{"formula": "ZrCrAs2", "sg": "P-3m1, #164", "xc": "DFT-r2SCAN", "electric field gradient (EFG) V_zz at zirconium nuclei [×10²¹ V/m²]": -6.94, "η_Q(Zr)": 0.00, "Zr quadrupolar coupling constant C_Q (absolute value) [MHz]": 29.5, "highest nuclear quadrupole resonance frequency of zirconium [MHz]": 8.86, "electric field gradient (EFG) V_zz at chromium nuclei [×10²¹ V/m²]": -1.50, "η_Q(Cr)": 0.00}
{"formula": "ordered NaGaTe0.5Se1.5", "sg": "C2, #5", "xc": "r2SCAN+rVV10", "electric field gradient (EFG) V_zz at sodium nuclei [×10²¹ V/m²]": 0.98, "η_Q(Na)": 0.35, "Na quadrupolar coupling constant C_Q (absolute value) [MHz]": 2.47, "highest nuclear quadrupole resonance frequency of sodium [MHz]": 1.26, "electric field gradient (EFG) V_zz at gallium nuclei [×10²¹ V/m²]": 3.44, "η_Q(Ga)": 0.15}